When Al1 N1 Ta3 (No. 63) is calculated with r²SCAN, the resistivity × MFP, worst axis is 21.4 ×10⁻¹⁶ Ω m².